{"compound": "HfZrCoNi", "space_group": "Amm2", "system": "(110) surface, 7.6 Å film", "method": "HSE12s", "N(E) within ~0.2 eV of EF [states/eV per atom]": 0.651}
{"compound": "AgCu4Al2", "space_group": "I4/mmm", "system": "(100) surface plane, slab thickness = 6.0 Å", "method": "DFT-r2SCAN", "remark": "doubtful: the cells may differ in a second way, such as a distortion that only some of them made, so their differences needn't come from the stated change", "N(E) within ~0.2 eV of EF [states/eV per atom]": 0.292}
{"compound": "Ta2Fe3Co", "system": "(10-10) slab, ca. 12 Å thick, in the ordered crystal's own setting, outermost Fe sites occupied by Mn", "method": "HSE03", "N(E) within ~0.2 eV of EF [states/eV per atom]": 0.634, "near-EF spin polarization [%]": 9.60, "maximum site-projected spin moment [Bohr magnetons]": 3.898}
{"compound": "BaAuGe", "system": "(11-20) slab, ca. 9 Å thick, in the ordered crystal's own setting, outermost Ba sites occupied by Ca", "method": "DFT-PBEsol", "N(E) within ~0.2 eV of EF [states/eV per atom]": 0.864}
{"compound": "In2GaP2As", "space_group": "P-3m1", "method": "AM05", "N(E) within ~0.2 eV of EF [states/eV per atom]": 0.482}
{"compound": "MgPt2Al", "space_group": "I4/mmm", "method": "vdW-DF3-opt2", "N(E) within ~0.2 eV of EF [states/eV per atom]": 0.275, "mean Fermi velocity ⟨vF⟩ [10⁵ m/s]": 8.903}
{"compound": "LaPdCuSn2", "space_group": "P21/m", "method": "AM05", "N(E) within ~0.2 eV of EF [states/eV per atom]": 0.452}
{"compound": "CrTi2Te4", "system": "(110) slab, ca. 7 Å thick, in the ordered crystal's own setting, outermost Te sites occupied by S", "method": "DFT-PBEsol", "N(E) within ~0.2 eV of EF [states/eV per atom]": 0.581, "near-EF spin polarization [%]": 3.98, "maximum site-projected spin moment [Bohr magnetons]": 3.201}
{"compound": "VMo8", "space_group": "I4/mmm", "system": "(110) surface, 13.2 Å film", "method": "AM05", "N(E) within ~0.2 eV of EF [states/eV per atom]": 0.728}
{"compound": "MnAu3", "system": "(100) slab, ~8 Å thick", "method": "WC", "remark": "doubtful", "N(E) within ~0.2 eV of EF [states/eV per atom]": 0.545}
{"compound": "Fe6Ge2P", "space_group": "P-62m", "method": "DFT-PBEsol", "N(E) within ~0.2 eV of EF [states/eV per atom]": 0.819, "near-EF spin polarization [%]": -80.22, "Hill shear modulus [GPa]": 81.57, "modulus of elasticity (Hill average) [GPa]": 216.2, "c11 [GPa]": 325.4, "c12 [GPa]": 163.4}
{"compound": "Sr6RhSb2", "system": "(10-10) slab, thickness ≈ 8 Å, indices referred to the ordered cell", "method": "DFT-PBEsol", "N(E) within ~0.2 eV of EF [states/eV per atom]": 0.561}
{"compound": "ZnAl3", "space_group": "P4/mmm", "method": "DFT-HSE06", "N(E) within ~0.2 eV of EF [states/eV per atom]": 0.327}
{"compound": "AgCu3Al2", "space_group": "P3m1", "method": "optPBE-vdW", "N(E) within ~0.2 eV of EF [states/eV per atom]": 0.298}
{"compound": "TaNb2Ge2", "space_group": "P4/mbm", "system": "(100) surface plane, slab thickness = 10.2 Å", "method": "HSEsol", "N(E) within ~0.2 eV of EF [states/eV per atom]": 0.393}
{"compound": "La3Mn2N5", "space_group": "Immm", "system": "(010) surface plane, slab thickness = 7.5 Å", "method": "DFT-PBEsol", "remark": "not the ground state", "N(E) within ~0.2 eV of EF [states/eV per atom]": 0.350, "near-EF spin polarization [%]": 23.88}